Task: estimate the PBE+D3(BJ) result for As (arsenic) (space group Pm$\bar{3}$m, cubic).
Answer: DOS near E$_{F}$ (about ±0.4 eV) 0.417 states/eV per atom, Voigt–Reuss–Hill shear modulus 41.94 GPa, aggregate Young's modulus Y (VRH) 108.2 GPa, elastic modulus C$_{11}$ 197.4 GPa, elastic modulus C$_{12}$ 30.14 GPa and elastic modulus C$_{44}$ 25.39 GPa
In the lab, As (R-3m) shows a Young's modulus of 75.8 GPa.

Task: estimate the GGA-PBEsol result for Sn$_{6}$Cu$_{5}$Au (space group C2/m, monoclinic) (under uniaxial strain of +1.5% in the [100] direction, other dimensions fixed).
Answer: DOS near E$_{F}$ (about ±0.4 eV) 0.346 states/eV per atom, total energy per atom referenced to zero strain 1.626 meV atom⁻¹ and σ (uniaxial, tension positive) 1.985 GPa

Task: estimate the GGA-PBEsol result for AlNb$_{6}$SiC$_{4}$ (space group P$\bar{6}$m2, hexagonal) (under +1.5% shear between [11$\bar{2}$0] and [1$\bar{1}$00]).
Answer: DOS near E$_{F}$ (about ±0.4 eV) 0.371 states/eV per atom, total energy per atom referenced to zero strain 1.217 meV atom⁻¹ and shearing stress (τ) 1.925 GPa

Task: estimate the SCAN result for TaNbC2 (space group P3m1).
Answer: DOS near E$_{F}$ (about ±0.4 eV) 0.309 states/eV per atom

Q: What does GGA-PBEsol give for CaCu$_{3}$Ti$_{4}$O$_{12}$ (CCTO) (space group Im$\bar{3}$, cubic) (+1.5% (111) biaxial strain)?
A: The DOS near E$_{F}$ (about ±0.4 eV) is 0.168 states/eV per atom, the spin polarization near the Fermi level is 1.74 %, the largest local magnetic moment (spin contribution) is 0.537 Bohr magnetons, the total energy per atom referenced to zero strain is 4.829 meV atom⁻¹ and the mean in-plane stress σ$_{∥}$ (positive = tensile) is 5.368 GPa.
Measurements on unstrained CaCu3Ti4O12 (perovskite-like, Im-3) find an ordered moment of 1 μB (powder, for Cu, neutron diffraction).

Q: What does r²SCAN give for InLiO (space group P4/mmm)?
A: The DOS near E$_{F}$ (about ±0.4 eV) is 0.138 states/eV per atom.

Task: estimate the optB88-vdW result for ordered TiS$_{0.5}$Se$_{0.75}$Te$_{0.75}$ (space group P3m1, trigonal) (in the Mo$_{4}$S$_{2}$Se$_{3}$Te$_{3}$ lattice).
Answer: DOS near E$_{F}$ (about ±0.4 eV) 0.736 states/eV per atom

Q: What does GGA-PBE give for Ti$_{2}$WNbO$_{8}$ (space group Pm, monoclinic) (+2.4% (100) biaxial strain)?
A: The DOS near E$_{F}$ (about ±0.4 eV) is 0.482 states/eV per atom.

Q: What does r²SCAN give for Nb3W3C2N4 (space group Cm)?
A: The DOS near E$_{F}$ (about ±0.4 eV) is 0.150 states/eV per atom.

Q: What does r²SCAN give for LaPt2B (space group P6222) (+3% biaxial strain in the (0001) plane)?
A: The DOS near E$_{F}$ (about ±0.4 eV) is 0.334 states/eV per atom.

Task: estimate the GGA-PBEsol result for NbHf$_{5}$C$_{3}$N$_{3}$ (space group P3m1, trigonal).
Answer: DOS near E$_{F}$ (about ±0.4 eV) 0.257 states/eV per atom

Q: What does GGA-PBE give for V$_{2}$C (vanadium hemicarbide) (space group Fd$\bar{3}$m, cubic)?
A: The DOS near E$_{F}$ (about ±0.4 eV) is 0.932 states/eV per atom.

Q: What does PBE+D3(BJ) give for AlB$_{3}$As$_{4}$ (space group C2/m, monoclinic)?
A: The DOS near E$_{F}$ (about ±0.4 eV) is 0.308 states/eV per atom.

Task: estimate the GGA-PBEsol result for RuCo2NiSi8 (space group R3m).
Answer: DOS near E$_{F}$ (about ±0.4 eV) 0.317 states/eV per atom

Q: What does TPSS give for MoTiS$_{5}$ (space group Pmn2$_{1}$, orthorhombic) (remark: doubtful: the cell's symmetry or starting geometry may have kept it from a lower structure)?
A: The DOS near E$_{F}$ (about ±0.4 eV) is 0.428 states/eV per atom.

Task: estimate the GGA-PBEsol result for GeGa2Sb2Te7 (space group P-3m1) (remark: doubtful).
Answer: DOS near E$_{F}$ (about ±0.4 eV) 0.288 states/eV per atom